DFT results

Q: What does r2SCAN+rVV10 give for Pd_2 on α-cristobalite SiO2(101) with 4.9 F/nm² (lowest in energy among the flat-lying isomers)?
A: The shortest Pd-Pd distance within the cluster is 2.75 Å, the shortest distance to a surface O atom is 2.25 Å, the net Bader charge on the cluster is 0.12 e, the net Hirshfeld spin moment on the cluster is 0.0 μB and the adhesion energy against the free cluster frozen in this shape (positive if bound) is 1.33 eV.

Task: estimate the r2SCAN+rVV10 result for a supported Pd cluster (3 atoms) on clean TiO2(110) in the rutile structure (lowest-energy 3D or upright configuration) (remark: depends on the slab's thickness).
Answer: shortest Pd-Pd distance within the cluster 2.46 Å, shortest distance to a surface O atom 2.21 Å, net Bader charge on the cluster 0.35 e, net Hirshfeld spin moment on the cluster 0.0 μB and adhesion energy against the free cluster frozen in this shape (positive if bound) 3.19 eV

Task: estimate the DFT (PBEsol) result for a Pd cluster with 6 atoms on θ-TaN(0001), the next N sites being fully occupied by NH (lowest in energy among the flat-lying isomers) (remark: a lower flat form between the capping groups may have been missed; an idealized termination).
Answer: shortest Pd-Pd distance within the cluster 2.41 Å, shortest distance to a surface H atom 2.19 Å, net Bader charge on the cluster -0.49 e, net Hirshfeld spin moment on the cluster 0.0 μB and adhesion energy against the free cluster frozen in this shape (positive if bound) 1.90 eV